First-principles data

Ti3V2Si3 (P63/mcm) by DFT (PBE) => calculated VBM–CBM gap 0.00 eV
PbCdLaCa (F4̄3m) by r2SCAN meta-GGA => atomic volume 30.1 Å^3/atom
ThCl4 (I41/a) by r2SCAN meta-GGA => ΔH_f -2.52 eV atom⁻¹; vs experimental value: formation enthalpy = -1186.8 kJ/mol (tetragonal, 298 K)
CuBiCl₄ (I4₁/a) by r2SCAN meta-GGA => modulus of rigidity (G) 15 GPa, modulus of elasticity in tension 42 GPa